First-principles data

With r2SCAN meta-GGA, we obtain for LaFe4B4 (P42/n) a largest spin moment within a sphere of 1.87 μB and a best other order less best altermagnet of -88 meV per magnetic atom. Calculations on Y₂Fe₂B₂C (C2/m) with r2SCAN meta-GGA yield a largest spin moment within a sphere of 0.63 μB. With r2SCAN+rVV10, we obtain for Cs2ZnCrS4 (Fddd) a largest spin moment within a sphere of 1.82 μB. Calculations on Na₃AgU₂Te₆ (C2/m) with r2SCAN+rVV10 yield a largest spin moment within a sphere of 2.25 μB. Calculations on KLi2MnBr6 (P-1) with r2SCAN+U+rVV10 yield a largest spin moment within a sphere of 4.02 μB. Calculations on tetragonal perovskite PbVO₃ with r2SCAN+U yield a largest spin moment within a sphere of 0.71 μB. With r2SCAN meta-GGA, we obtain for RuO(PO₄) (C2/c) a largest spin moment within a sphere of 1.20 μB and a best other order less best altermagnet of -14 meV per magnetic atom. Calculations on Ta₃NbFe₂ (P4/mmm) with r2SCAN meta-GGA yield a largest spin moment within a sphere of 1.80 μB.